compound; space group; measured; functional; formation energy [eV per atom]
Mo₂WO₆; P4₂/mnm; -; r²SCAN+U+rVV10; -2.12
Re₃Mo₄Ta₃Li₄N₁₆; Amm2; -; GGA-PBEsol; -0.87
InAuO₂; C2/m; -; r²SCAN; -1.16
LiBaScS3; Cmcm; -; r²SCAN; -2.15
GeSi₇C₈; P6₃mc; -; r²SCAN; -0.21
La₂Si; P6̄2m; -; r²SCAN; -0.59
Sn₂TlSb; I4̄2d; -; r²SCAN; 0.11
MoSi₇Se₈S₇Cl; P1; -; r²SCAN+rVV10; -0.58
Al₃LaC₃; P6₃mc; -; r²SCAN; -0.27
Ti₂ScCuS₆; I4₁/amd; -; r²SCAN; -1.51
Ti₃Na₂O₇; P2₁/m; formation enthalpy = -3481.9 kJ/mol (monoclinic, 298 K); r²SCAN; -3.02
AlSc₃; P6₃/mmc; -; GGA-PBEsol; -0.28